Simulation summary

When Cu$_{3}$Sn in I4/mmm, No. 139 is calculated with DFT-LDA (remark: doubtful), the mean magnitude of the group velocity on the Fermi surface is 9.716 10⁵ m/s. When tantalum diantimonide (TaSb$_{2}$) in I4/mmm, No. 139 is calculated with r2SCAN meta-GGA (remark: doubtful), the mean magnitude of the group velocity on the Fermi surface is 7.648 10⁵ m/s. When Sr$_{2}$RuGa in R3m, No. 160 is calculated with WC+SOC (remark: doubtful), the mean magnitude of the group velocity on the Fermi surface is 3.269 10⁵ m/s. We ran PBEsol+D3(BJ) on CdSnSe$_{2}$ in P4/mmm, No. 123 (remark: doubtful) and found that its mean magnitude of the group velocity on the Fermi surface is 7.461 10⁵ m/s.